We ran MACE-MPA-0 (machine-learned potential) on CrAgTe₄ in P2/m, monoclinic and found that its atomic volume is 28.8 Å³/atom.
We ran GFN1-xTB (tight binding) on ordered Ga₀.₅Al₀.₅P₀.₅As₀.₅ in Pmm2, orthorhombic (+1.5% biaxial strain in the (100) plane) and found that its atomic volume is 22.7 Å³/atom.
We ran B3LYP on LaPtSbO₆ in P312, trigonal and found that its computed band-gap energy is 4.49 eV.
We ran DFT (r2SCAN) on ordered Cd₀.₂Hg₀.₄Zn₀.₄S in R3m, rhombohedral (at 4 GPa) and found that its computed min. direct gap is 0.735 eV.
When CH₇Ga₃O in P1̄, triclinic (-1.2% biaxial strain in the (010) plane) is calculated with HSE06+BSE, the exciton binding energy (lowest direct state) is 1.164 eV and the E_opt (first bright exciton) is 2.532 eV.
When LaYScAlO₆ in R3, rhombohedral (+1.6% biaxial strain in the (0001) plane) is calculated with MACE-MPA-0+D3(BJ) (machine-learned potential), the atomic volume is 12.0 Å³/atom.
When ordered ZnSe₀.₁₂₅Te₀.₈₇₅ in Pmm2, orthorhombic is calculated with DFT (r2SCAN), the computed min. direct gap is 1.533 eV.
We ran PBEsol+DMFT on WTiO4 in I41md (+2.4% biaxial strain in the (001) plane) and found that its largest long-lived d-shell local moment in the paramagnetic state is 0.094 μB, its maximum short-time (τ = 0) d-shell moment is 1.227 μB and its effective mass enhancement is 1.043.
When CoRuNi₂ in Pm, monoclinic is calculated with PET-OMat-S (machine-learned potential), the polycrystalline transverse sound velocity is 3.229 km/s and the elastic-constant Debye temperature T_D is 472.7 K.
When Ag6AsPS6 in R3 (at 1.5 GPa) is calculated with PET-MAD-S 1.6 (machine-learned potential), the atomic volume is 20.6 Å³/atom.
When RbKCdTe in F4̄3m, cubic is calculated with hybrid DFT (HSE06), the formation enthalpy is -0.66 eV per atom.
When Bi₅GeS₅ in C2/m, monoclinic is calculated with DFT (PBEsol), the formation enthalpy is -0.19 eV per atom.
We ran rVV10 on BiAs₅S₂Te₇ in Cm, monoclinic and found that its formation enthalpy is -0.05 eV per atom.
When Sc₂Ag in I4/mmm, tetragonal is calculated with TPSS, the spectral reflectance at 589 nm is 58.59 %, the n(589 nm) is 1.958, the extinction coefficient k at 589 nm is 3.188, the n(193 nm) is 2.056 and the extinction coefficient k at 193 nm is 1.806.
When Nb₃Si₅C₆Ge₂ in P3m1, trigonal is calculated with r2SCAN+rVV10, the formation enthalpy is 0.03 eV per atom.
When CO2 in Pnma is calculated with HSE06+D3, the conduction-band effective mass is 0.73 m0.
We ran DFT (r2SCAN) on Ar in Im3̄m, cubic (at 2 GPa) (remark: doubtful) and found that its m_h* (harmonic average over directions) is 2.089 m0.
When ordered Cd₀.₅Zn₀.₅PbO₂ in Imm2, orthorhombic is calculated with DFT (LDA), the conduction-band effective mass is 0.26 m0.
We ran SevenNet-l3i5+D3(BJ) (machine-learned potential) on Ca2NbN3 in C2/c and found that its atomic volume is 15.5 Å³/atom.
When Cu₂SnTe₃ in Cmc2₁, orthorhombic (-2% biaxial strain in the (001) plane) is calculated with MACE-MPA-0 (machine-learned potential), the atomic volume is 28.8 Å³/atom.
We ran PET-MAD-S 1.6 (machine-learned potential) on Mg₂SnCdS₄ in C2/m, monoclinic and found that its atomic volume is 20.1 Å³/atom.
When RbHg2AlTe4 in I222 is calculated with DFT (LDA), the m_h* (harmonic average over directions) is 0.663 m0.
We ran DFT (LDA) on Ti₃VC₂P₂ in P3̄m1, trigonal and found that its electronic density of states near the Fermi level (within about 0.4 eV) is 0.459 states/eV per atom.
We ran DFT (r2SCAN) on TlInMnSnI₆ in R3, rhombohedral and found that its conduction-band effective mass is 0.43 m0.